cubic GaAs, pair made of interstitial H and an As monovacancy, charge -1, spin 1/2, about C1 symmetry, nucleus: As with 4 Ga at 2.44 to 2.48 Å, 2.48 Å from the atom with the most spin
functional: HSE06
remark: this charge is never the stable one
arsenic-75 quadrupolar coupling constant CQ: 20.1 MHz
quadrupole asymmetry parameter: 0.88
atomic spin population (Voronoi partitioning): 0.058 electrons
s contribution to the site's PAW-sphere spin magnetisation: 0.006 electrons
Np↑ − Np↓ in the atom's PAW sphere: 0.022 electrons
integrated d spin density inside the atomic PAW sphere: 0.002 electrons